Calculated properties

PBEsol ΔSCF on r2SCAN+rVV10 geometries run on adsorbate-free Rh(111), W atom (in Cl2OW; bonded to O and 2 Cl, and to 2 Rh of the surface) of reacted WOCl4 (split into Cl2OW (on Rh) and 2 × Cl (on Rh)), coverage 1.01 per nm² (remark: not checked against measurements; other products may be lower; less sure for a transition metal in a compound) finished: core-level W 4f7/2 binding-energy shift (relative to W bonded to O and 4 Cl in gaseous WOCl4, after adding the adsorbate-free surface's work function) = -4.41 eV